First-principles data

Sc3AlN (Cmmm, orthorhombic) was studied in TM, where its average DOS within approximately ±0.2 eV of the Fermi level equals 0.573 states/eV per atom.
Ti4BO (P2/m, monoclinic) was studied in DFT-PBEsol, where its average DOS within approximately ±0.2 eV of the Fermi level equals 0.847 states/eV per atom.
GaAl2B2P5 (R3m, rhombohedral) was studied in PET-OMat-S (machine-learned potential) (remark: without LO-TO splitting), where its maximum zone-center phonon frequency (no LO-TO splitting) equals 749 cm⁻¹.
Within DFT-HSE06, MgLu2TiO6 (R-3, rhombohedral) is found to have a theoretical energy gap of 5.09 eV.